Simulation summary

AgCu6 [I4/mmm] by LDA → DOS within ~0.4 eV of EF 0.284 states/eV per atom
Sc15SnO24 [C2] by MS2 → calculated largest spacing between adjacent energy levels near the Fermi level 3.233 eV, calculated E_LUMO − E_HOMO 0.345 eV
In2PSb [C2] by HSE06 → shortest interatomic distance 2.567 angstrom
La4Co2PdAuC2 [I4/mmm] by HSE06 → formation enthalpy -0.35 eV per atom